formula & case & method & remark & result \\
\hline
amorphous Al2O3 with 7.2 OH per nm² & reaction Mo(C6H6)2 → Mo(C6H6)* + C6H6 at a full inhibitor layer of bis(dimethylamino)dimethylsilane (bound by SiMe2(NMe2)2 + H* → SiC4H12N* + C2H7N; 1.8 per nm²), 1.11 nm² cell & r2SCAN+rVV10 & not checked against measurements; a structure isn't fully relaxed; one patch of a glass that a learned potential made; the slab has a lower form & reaction energy to the fully separated products, referenced to the separated reactants 2.08 eV \\
penetration of atomic hydrogen into the silicon-terminated (011) surface of PtSi & axes b < a < c, 1.3 H atoms/nm², from its most stable site on the surface to that up to 2.37 Å deep & r2SCAN+rVV10 on rescaled rev-vdW-DF2 geometries & not checked against measurements; run without spin, though it may be magnetic & overall ΔE‡ (no ZPE correction) 2.21 eV \\
hydroxylated α-cristobalite SiO$_{2}$(101) (4.9 OH/nm², single silanols) & etch step (*O)3GeF + HCl(g) → (*O)2GeClF + *OH (HCl breaking the Ge-O back bond; Ge in place of the reacting Si atom), 1.63 nm² cell & HSE06-D3(BJ)//r2SCAN+rVV10 with a ωB97M-V cluster correction & r2SCAN+rVV10 missed its lab check on barriers & barrier height ΔE‡ above the adsorbed pre-reaction complex 1.00 eV; ΔE‡ measured from the separated reactants 0.71 eV; energy barrier for the reverse reaction 0.66 eV; overall activation barrier ΔE‡ (largest uphill difference between any state and a subsequent one) 1.00 eV \\
low-density non-crystalline InGaZnO$_{4}$ (mass density 5.24 g/cm³) & Zn atom (bonded to 4 O; 3.26 Å from the defect) at an O vacancy (charge 0; the missing O was bonded to 2 In and 1 Zn; nearest metals In at 1.6 Å, In at 1.7 Å, Zn at 2.2 Å, Ga at 3.2 Å and Zn at 3.3 Å) & LAK on r2SCAN geometries & such values missed their lab check; a learned potential made the glass & electric quadrupole interaction constant C_Q(⁶⁷Zn) 27.5 MHz \\
non-crystalline In$_{2}$O$_{3}$ & In atom (bonded to 5 O; 3.59 Å from the defect) at an O vacancy holding two H (charge 0; as two H on metals; the missing O was bonded to 4 In; nearest metals In at 2.0 Å, In at 2.1 Å, In at 2.9 Å, In at 3.2 Å and In at 3.6 Å) & r2SCAN meta-GGA & not checked against measurements; a learned potential made the glass; the structure isn't a minimum in HSE06; with the core hole its sign may differ & initial-state In 1s binding energy relative to the average for indium in the defect-free film -0.26 eV; defect-induced initial-state shift in the In 1s binding energy of the same atom -0.26 eV \\
the gas-phase ion-pair formation e⁻ + Pt(C2H4)(CO)3 → Pt(C2H4)(CO)2⁻ + CO⁺ + e⁻ & - & PBE0-D3(BJ)//ωB97X-D3(BJ) & not checked against measurements & thermodynamic threshold (T = 0 K) 13.75 eV \\
interstitial H near the interface of orthorhombic Hf0.5Zr0.5O2(100) on amorphous SiO2 & 2.7 Å into the amorphous SiO2 from interface 2, bonded to 1 O at charge +1, bonded to 1 Si + 1 Zr at charge -1, Fermi level at the VBM of orthorhombic Hf0.5Zr0.5O2, against H2 molecules & r2SCAN meta-GGA & one site in one model; its depth differs with its charge; not checked against measurements & ΔE$_{f}$, charge state -1 3.79 eV \\
5-layer stack of BN in Ab Bc Cb Bc Ab stacking & sites lettered from the bottom, anions in capitals & rev-vdW-DF2 with spin-orbit coupling & not checked against measurements & electrostatic potential offset of layer 2 relative to layer 1 (averaged over each layer's atoms, layers labelled from the bottom) 161.0 mV; electrostatic potential offset of layer 3 relative to layer 2 (averaged over each layer's atoms, layers labelled from the bottom) 5.8 mV; electrostatic potential offset of layer 4 relative to layer 3 (averaged over each layer's atoms, layers labelled from the bottom) -5.8 mV; electrostatic potential offset of layer 5 relative to layer 4 (averaged over each layer's atoms, layers labelled from the bottom) -161.0 mV \\